Computed values

r2SCAN meta-GGA run on Ca6Pt2Ag [Immm] finished: free-carrier plasma frequency = 2.79 eV, Fermi-surface rms average of v_F = 4.02 ×10⁵ m/s, product of resistivity and mean free path = 26.7 ×10⁻¹⁶ Ω m², lowest Drude plasma frequency = 2.68 eV, ω_p,max = 2.96 eV, product of resistivity and electron mean free path along the most favourable axis = 24.3 ×10⁻¹⁶ Ω m²
r2SCAN meta-GGA run on NaNiMnTe3 [P21/m] finished: free-carrier plasma frequency = 2.33 eV, Fermi-surface rms average of v_F = 3.62 ×10⁵ m/s, product of resistivity and mean free path = 35.6 ×10⁻¹⁶ Ω m², lowest Drude plasma frequency = 1.10 eV, ω_p,max = 3.09 eV, product of resistivity and electron mean free path along the most favourable axis = 21.2 ×10⁻¹⁶ Ω m²
r2SCAN meta-GGA run on Sr2BiF8 [Immm] finished: free-carrier plasma frequency = 1.07 eV, Fermi-surface rms average of v_F = 1.55 ×10⁵ m/s, product of resistivity and mean free path = 68.2 ×10⁻¹⁶ Ω m², lowest Drude plasma frequency = 0.07 eV, ω_p,max = 1.71 eV, product of resistivity and electron mean free path along the most favourable axis = 26.7 ×10⁻¹⁶ Ω m²
r2SCAN meta-GGA run on Y2Zn5Al [Cmcm] finished: free-carrier plasma frequency = 3.26 eV, Fermi-surface rms average of v_F = 3.83 ×10⁵ m/s, product of resistivity and mean free path = 19.7 ×10⁻¹⁶ Ω m², lowest Drude plasma frequency = 2.50 eV, ω_p,max = 3.75 eV, product of resistivity and electron mean free path along the most favourable axis = 15.4 ×10⁻¹⁶ Ω m²
r2SCAN meta-GGA run on LaYbOs2Si2 [P4mm] finished: free-carrier plasma frequency = 2.67 eV, Fermi-surface rms average of v_F = 2.83 ×10⁵ m/s, product of resistivity and mean free path = 20.4 ×10⁻¹⁶ Ω m², lowest Drude plasma frequency = 2.56 eV, ω_p,max = 2.88 eV, product of resistivity and electron mean free path along the most favourable axis = 17.3 ×10⁻¹⁶ Ω m²
r2SCAN meta-GGA run on NbSiP [I4/mmm] finished: free-carrier plasma frequency = 3.64 eV, Fermi-surface rms average of v_F = 4.51 ×10⁵ m/s, product of resistivity and mean free path = 18.6 ×10⁻¹⁶ Ω m², lowest Drude plasma frequency = 3.35 eV, ω_p,max = 3.78 eV, product of resistivity and electron mean free path along the most favourable axis = 18.5 ×10⁻¹⁶ Ω m²
r2SCAN meta-GGA run on D022 ZrAl3 [I4/mmm] finished: free-carrier plasma frequency = 4.76 eV, Fermi-surface rms average of v_F = 6.95 ×10⁵ m/s, product of resistivity and mean free path = 15.7 ×10⁻¹⁶ Ω m², lowest Drude plasma frequency = 4.51 eV, ω_p,max = 4.88 eV, product of resistivity and electron mean free path along the most favourable axis = 15.4 ×10⁻¹⁶ Ω m²
r2SCAN meta-GGA run on Cm4NiRh3 [Pmm2] finished: free-carrier plasma frequency = 3.02 eV, Fermi-surface rms average of v_F = 4.14 ×10⁵ m/s, product of resistivity and mean free path = 24.0 ×10⁻¹⁶ Ω m², lowest Drude plasma frequency = 2.74 eV, ω_p,max = 3.45 eV, product of resistivity and electron mean free path along the most favourable axis = 19.2 ×10⁻¹⁶ Ω m²
r2SCAN meta-GGA run on V2AuC [R-3m] finished: free-carrier plasma frequency = 4.23 eV, Fermi-surface rms average of v_F = 4.01 ×10⁵ m/s, product of resistivity and mean free path = 11.7 ×10⁻¹⁶ Ω m², lowest Drude plasma frequency = 3.47 eV, ω_p,max = 4.56 eV, product of resistivity and electron mean free path along the most favourable axis = 9.67 ×10⁻¹⁶ Ω m²
r2SCAN meta-GGA run on U2Mn12P7 [P-6] finished: free-carrier plasma frequency = 1.26 eV, Fermi-surface rms average of v_F = 1.07 ×10⁵ m/s, product of resistivity and mean free path = 38.9 ×10⁻¹⁶ Ω m², lowest Drude plasma frequency = 0.81 eV, ω_p,max = 1.87 eV, product of resistivity and electron mean free path along the most favourable axis = 19.2 ×10⁻¹⁶ Ω m²
r2SCAN meta-GGA run on Mg3Ag [P63cm] finished: free-carrier plasma frequency = 5.75 eV, Fermi-surface rms average of v_F = 9.52 ×10⁵ m/s, product of resistivity and mean free path = 15.0 ×10⁻¹⁶ Ω m², lowest Drude plasma frequency = 5.17 eV, ω_p,max = 6.01 eV, product of resistivity and electron mean free path along the most favourable axis = 14.2 ×10⁻¹⁶ Ω m²
r2SCAN meta-GGA run on MgZr5Zn6 [Immm] finished: free-carrier plasma frequency = 2.50 eV, Fermi-surface rms average of v_F = 2.96 ×10⁵ m/s, product of resistivity and mean free path = 24.7 ×10⁻¹⁶ Ω m², lowest Drude plasma frequency = 1.99 eV, ω_p,max = 2.98 eV, product of resistivity and electron mean free path along the most favourable axis = 18.0 ×10⁻¹⁶ Ω m²
r2SCAN meta-GGA run on Sr2RhGe2 [C2/m] finished: free-carrier plasma frequency = 2.53 eV, Fermi-surface rms average of v_F = 3.90 ×10⁵ m/s, product of resistivity and mean free path = 31.8 ×10⁻¹⁶ Ω m², lowest Drude plasma frequency = 1.63 eV, ω_p,max = 3.44 eV, product of resistivity and electron mean free path along the most favourable axis = 17.6 ×10⁻¹⁶ Ω m²
r2SCAN meta-GGA run on Ti9Fe2Ru18B8 [P4/mbm] finished: free-carrier plasma frequency = 1.35 eV, Fermi-surface rms average of v_F = 1.81 ×10⁵ m/s, product of resistivity and mean free path = 51.8 ×10⁻¹⁶ Ω m², lowest Drude plasma frequency = 0.90 eV, ω_p,max = 1.96 eV, product of resistivity and electron mean free path along the most favourable axis = 25.0 ×10⁻¹⁶ Ω m²
r2SCAN meta-GGA run on BaAg2Al [R-3m] finished: free-carrier plasma frequency = 5.10 eV, Fermi-surface rms average of v_F = 7.43 ×10⁵ m/s, product of resistivity and mean free path = 15.9 ×10⁻¹⁶ Ω m², lowest Drude plasma frequency = 1.94 eV, ω_p,max = 6.10 eV, product of resistivity and electron mean free path along the most favourable axis = 11.5 ×10⁻¹⁶ Ω m²
r2SCAN meta-GGA run on Ba3Al2Sn2 [Immm] finished: free-carrier plasma frequency = 1.95 eV, Fermi-surface rms average of v_F = 3.86 ×10⁵ m/s, product of resistivity and mean free path = 52.2 ×10⁻¹⁶ Ω m², lowest Drude plasma frequency = 0.64 eV, ω_p,max = 2.59 eV, product of resistivity and electron mean free path along the most favourable axis = 30.3 ×10⁻¹⁶ Ω m²